Calculated properties

| Formula | System | Functional | Remark | Result |
|---|---|---|---|---|
| α-Al2O3 | substitutional molybdenum on the aluminum site (Mo_Al), charge +2, spin 1/2, about C1 symmetry, nucleus: Al with 6 O at 1.83 to 2.00 Å, 3.58 Å from the atom with the most spin | PBEsol on HSE06 geometries | the isotropic part lacks core polarization | isotropic ²⁷Al hyperfine coupling a 17.0 MHz; axial ²⁷Al hyperfine coupling b (A∥ = a + 2b) 1.67 MHz |
| wurtzite AlN | titanium–carbon complex (Ti_Al–C_N), charge -1, spin 1/2, about Cs symmetry, nucleus: Al with 4 N at 1.87 to 1.90 Å, 3.03 Å from the atom with the most spin, mean of 2 alike | hybrid DFT (HSE06) | the isotropic part lacks core polarization | isotropic ²⁷Al hyperfine coupling a 16.4 MHz; axial ²⁷Al hyperfine coupling b (A∥ = a + 2b) 0.83 MHz |
| gaseous GeCl3(OPh) | name: trichloro(phenoxy)germane | G0W0@ωB97X-D3(BJ)//ωB97X-D3(BJ) | - | binding energy of occupied level 19 (counted from the highest, with levels of like energy grouped) 18.6 eV |
| gaseous SePhCl | name: chloro(phenyl)selenium | B2GP-PLYP-D3(BJ)//ωB97X-D3(BJ) | not checked against measurements | vertical ionization energy 8.59 eV; adiabatic ionization energy 8.16 eV; vertical electron affinity 0.50 eV; adiabatic electron affinity 1.73 eV; anion vertical detachment energy 3.09 eV |